Computed values

According to GW (G0W0 from PBE), AsNa₃ [P6₃/mmc, hexagonal] has a calculated smallest direct gap of 0.669 eV.